First-principles data

LAK with a full core hole on r2SCAN geometries run on In-Zn-O in the amorphous phase (In:Zn at. ratio 1:5), O atom (neighbours Zn at 1.92 Å (which has 4 O), Zn at 1.95 Å (3 O), Zn at 2.04 Å (4 O), Zn at 2.08 Å (4 O); 3.32 Å from the defect) at an O vacancy (charge 0; the missing O was bonded to 1 In and 3 Zn; nearest metals Zn at 1.7 Å, In at 1.8 Å, Zn at 2.1 Å, Zn at 2.2 Å and Zn at 3.2 Å) (remark: such values missed their lab check; a learned potential made the glass; includes a lasting rearrangement of the glass) finished: oxygen K-edge absorption threshold shift ΔE relative to the same atom in the absence of the defect = -0.43 eV, shift in the center of gravity of the O K-edge absorption relative to the same atom without the defect = 0.16 eV